With hybrid DFT (HSE06), we obtain for Sc3Se2SF3 [R32] a calculated direct gap Eg,dir of 1.969 eV. With DFT (LDA), we obtain for La3Au3SbP2H3 [R3] a calculated direct gap Eg,dir of 0.244 eV.